Formula & Symmetry & System & Functional & Remark & Result \\
\hline
AgAuCuIn & P3m1, #156 & - & LDA & - & electronic density of states near the Fermi level (within about 0.2 eV) 0.235 states/eV per atom \\
MoCo & P4/mmm & - & PET-OMat-S (machine-learned potential) & - & heat of formation 0.15 eV per atom \\
SnBeSe$_{2}$ & R$\bar{3}$m, #166 & - & PBE & - & electronic density of states near the Fermi level (within about 0.2 eV) 0.118 states/eV per atom \\
Na6SnWO8 & P2 & - & PBEsol & without LO-TO splitting & top zone-centre optical mode 774 cm⁻¹ \\
In2GaAlN4 & Cm & -2% uniaxial strain along [100] & GFN1-xTB (tight binding) & - & energy relative to the unstrained structure 1.750 meV/atom; applied uniaxial stress (σ > 0 for tension) -2.014 GPa \\
Ga$_{3}$Al$_{2}$Sb$_{3}$Bi$_{2}$ & R3m, #160 & +1% biaxial strain in the (0001) plane & PBEsol & - & strain perpendicular to the (0001) plane -0.539 % \\
Zr$_{4}$Al$_{2}$CN & P$\bar{3}$1m, #162 & - & PBE & doubtful: it includes the strain energy of another functional's geometry & heat of formation -0.93 eV per atom \\
ordered ZnS$_{0.25}$Se$_{0.25}$Te$_{0.5}$ & P$\bar{4}$2m, #111 & - & PBEsol & - & a 5.795 Å; unit cell dimension c 5.765 Å; ρ 5.384 g/cm³; average distance from each atom to its closest neighbor 2.441 Å \\
W2Mo2GeSi7 & Pm & - & MACE-MPA-0 (machine-learned potential) & - & Voigt–Reuss–Hill shear modulus 182.1 GPa; VRH-averaged elastic modulus E 444.4 GPa \\
Al$_{3}$PAsSb & P3m1, #156 & - & r2SCAN & - & directional harmonic mean hole mass ⟨1/m$_{h}$*⟩⁻¹ 0.266 m_0 \\
Sr$_{2}$ZrRuO$_{6}$ & P4/mmm, #123 & - & SevenNet-0 (machine-learned potential) & - & K$_{0}$ 150 GPa \\
Pb$_{2}$SnZrO$_{6}$ & Fm$\bar{3}$m, #225 & - & MACE-MPA-0 (machine-learned potential) & - & heat of formation -2.04 eV per atom \\